Simulation summary

At the HSE06 level, digallium pentatelluride (Ga2Te5) [I4/m] (+3.38% shear, axes [001] and [100]) (remark: doubtful) shows a harmonic average of the effective mass of holes over crystal directions of 0.459 mₑ.